r2SCAN meta-GGA predicts that a (100)-oriented Co2 Pt1 surface in No. 62 (slab thickness = 7.7 Å) has a magnetic moment of 1.48 μB per atom.